r2SCAN + spin-orbit coupling run on rhombohedral Mg1 O3 Pb1 (space group R3c, no. 161) finished: spin-orbit-induced spin splitting in the valence band = 19 meV, conduction-band spin splitting = 0.00 meV
r2SCAN + spin-orbit coupling run on monoclinic F1 O4 Re1 Sr1 (space group C2/m, no. 12) finished: spin-orbit-induced spin splitting in the valence band = 0.00 meV, spin-splitting parameter α of the valence band = 0.00 eV Å, conduction-band spin splitting = 0.00 meV, spin-splitting parameter α of the conduction band = 0.00 eV Å
r2SCAN + spin-orbit coupling run on hexagonal Au7 I1 P10 (space group P-62m, no. 189) finished: spin-orbit-induced spin splitting in the valence band = 0.00 meV, spin-splitting parameter α of the valence band = 0.12 eV Å, conduction-band spin splitting = 0.00 meV, spin-splitting parameter α of the conduction band = 0.23 eV Å
r2SCAN + spin-orbit coupling run on K3Ag(SCN)4 (space group P21/c) finished: spin-orbit-induced spin splitting in the valence band = 0.00 meV, spin-splitting parameter α of the valence band = 0.00 eV Å, conduction-band spin splitting = 0.00 meV, spin-splitting parameter α of the conduction band = 0.00 eV Å
r2SCAN + spin-orbit coupling run on orthorhombic Ga1 K2 Li1 Sb2 (space group Ibam, no. 72) finished: spin-orbit-induced spin splitting in the valence band = 0.00 meV, spin-splitting parameter α of the valence band = 0.00 eV Å, conduction-band spin splitting = 0.00 meV, spin-splitting parameter α of the conduction band = 0.00 eV Å
r2SCAN + spin-orbit coupling run on triclinic C12H8CdN8S2 (space group P-1, no. 2) finished: spin-orbit-induced spin splitting in the valence band = 0.00 meV, spin-splitting parameter α of the valence band = 0.00 eV Å, conduction-band spin splitting = 0.00 meV, spin-splitting parameter α of the conduction band = 0.00 eV Å
r2SCAN + spin-orbit coupling run on Na9LaSi4S12 (space group C2) finished: spin-orbit-induced spin splitting in the valence band = 0.00 meV, conduction-band spin splitting = 34 meV
r2SCAN + spin-orbit coupling run on orthorhombic Ga1 Mg2 N4 P1 (space group Pmn21, no. 31) finished: spin-orbit-induced spin splitting in the valence band = 0.00 meV, conduction-band spin splitting = 0.00 meV
r2SCAN + spin-orbit coupling run on monoclinic Cd1 K2 O4 Zn2 (space group C2/m, no. 12) finished: spin-orbit-induced spin splitting in the valence band = 0.00 meV, spin-splitting parameter α of the valence band = 0.00 eV Å, conduction-band spin splitting = 0.00 meV, spin-splitting parameter α of the conduction band = 0.00 eV Å
r2SCAN + spin-orbit coupling run on trigonal Bi1 Br6 Cd1 Cs1 (space group P312, no. 149) finished: spin-orbit-induced spin splitting in the valence band = 93 meV, conduction-band spin splitting = 270 meV
r2SCAN + spin-orbit coupling run on tetragonal Ca2 N1 P1 Sr1 (space group P4/mmm, no. 123) finished: spin-orbit-induced spin splitting in the valence band = 0.00 meV, spin-splitting parameter α of the valence band = 0.00 eV Å, conduction-band spin splitting = 0.00 meV, spin-splitting parameter α of the conduction band = 0.00 eV Å
r2SCAN + spin-orbit coupling run on monoclinic Ag1 F5 Rb1 Y1 (space group C2/c, no. 15) finished: spin-orbit-induced spin splitting in the valence band = 0.00 meV, spin-splitting parameter α of the valence band = 0.00 eV Å, conduction-band spin splitting = 0.00 meV, spin-splitting parameter α of the conduction band = 0.00 eV Å